optB88-vdW run on GeSb2Te4 in R3m, No. 160 finished: theoretical minimum vertical band gap = 0.256 eV